Simulation summary

Task: estimate the r2SCAN+D3(BJ) result for C9H5N (space group P-1) (+1.5% biaxial strain in the (001) plane).
Answer: first-shell H bond distance (max.) 1.085 Å and lattice strain perpendicular to the (001) planes -0.978 %